ZrFe5B2 (space group Immm) by r2SCAN -> bare conduction-electron plasma energy Ep 3.62 eV, unscreened plasma energy (minimum over polarisation directions) 3.40 eV, energy of the lowest-lying plasmon 19.13 eV, LSPR quality factor −ε′/ε″ (λ = 633 nm) 0.10, solar absorptance of an opaque sample 39 %, luminous transmittance of a 10 nm thick film 20 %
pirquitasite (silver zinc tin sulfide) (space group I-4, No. 82) by HSE06 -> calculated electronic band gap 1.6 eV
Ra2ZnMoO6 (space group Fm-3m, No. 225) by r2SCAN -> Mo–O nearest-neighbor distance 1.94 Å, Zn–O nearest-neighbor distance 2.18 Å, Ra–O nearest-neighbor distance 2.91 Å
Y6Fe2Sn (space group Immm, No. 71) by r2SCAN -> magnetization M 0.2 μ_B/atom